Computed values

r2SCAN gives a S_{O} center in InGaZnO4 (P2/m) (ordered-cation cell, O site, neighbours 1 Ga + 3 In, d_avg = 2.15 Å, M = 1 μB (q = +1), M = 0 μB (q = 0), metastable at q = +1) (remark: one charge is never the lowest (negative U); one charge would lose its carrier to a band; such barriers missed their lab check, and real ones can be far lower) a classical capture barrier from the configuration-coordinate curves (electron capture at charge +1) of 0.82 eV and a classical capture barrier from the configuration-coordinate curves (hole capture at charge 0) of 0.15 eV.